{"formula": "Mo2C", "sg": "Pbcn", "case": "K diffusing by the vacancy mechanism, replacing molybdenum, paired with a molybdenum vacancy, with a < c < b", "xc": "optB86b-vdW on r²SCAN geometries", "remark": "not checked against measurements; activation energies built on it missed their lab check", "Em along [20-1] [eV]": 4.59, "Em (3D), upper bound [eV]": 4.69, "highest transition-state energy among the impurity hops, referenced to the ground-state impurity–vacancy complex [eV]": 3.70}
{"formula": "monoclinic ZrO2", "case": "defect pair of C substituting for O and Y substituting for Zr, charge 0, spin 1/2, on the O site with 3 Zr at a mean 2.09 Å, about C1 symmetry, nucleus: O with 3 Zr at 2.04 to 2.15 Å, 2.74 Å from the atom with the most spin", "xc": "DD-PBE0 on HSE06 geometries", "remark": "the sign means little, as η is near 1", "CQ(¹⁷O) [MHz]": 0.52}